DFT results

| Compound | Case | Method | Bond angle θ(Ge-H-Ga) [deg] |
|---|---|---|---|
| zinc-blende SiGe | Ga incorporated on the Si sublattice adjacent to H in an interstitial position, an ordered alloy, charge 0, Cs symmetry, atom: the defect's H, with 1 Ge and 1 Ga as neighbours | r2SCAN | 167 |